{"compound": "a-InGaZnO4 obtained at a quenching rate of 3 K ps⁻¹", "system": "96 O atoms, defect-free, melt-quenched sample 1", "method": "r2SCAN", "remark": "not checked against measurements; a learned potential made the glass", "average initial-state O 1s binding energy shift of the 6 atoms coordinated by 1 In, 2 Ga and 1 Zn relative to the overall O average [eV]": 0.09, "average initial-state O 1s binding energy shift of the 10 atoms coordinated by 1 In, 1 Ga and 1 Zn relative to the overall O average [eV]": -0.11, "average initial-state O 1s binding energy shift of the 13 atoms coordinated by 1 In, 1 Ga and 2 Zn relative to the overall O average [eV]": 0.26, "initial-state O 1s BE shift vs. the overall O mean, averaged over the 4 atoms with 1 In and 3 Zn nearest neighbors [eV]": -0.13}